Simulation summary

| Crystal | System | Functional | Remark | C_Q(¹¹⁵In) [MHz] | EFG asymmetry parameter η |
|---|---|---|---|---|---|
| non-crystalline InGaZnO4 formed by cooling at 270 kelvin per picosecond | In atom (with a share of the trapped electrons; neighbours O at 2.15, 2.20, 2.20 and 2.24 Å; nearest metal Zn at 2.83 Å; 1.75 Å from the defect) at an O vacancy (charge 0; the missing O was bonded to 1 In and 2 Zn; nearest metals Zn at 1.4 Å, In at 1.7 Å, Zn at 1.8 Å, In at 3.2 Å and Zn at 3.5 Å) | LAK on r²SCAN geometries | such values missed their lab check, which had only other elements; a learned potential made the glass; the structure isn't a minimum in HSE06 | 164 | 0.57 |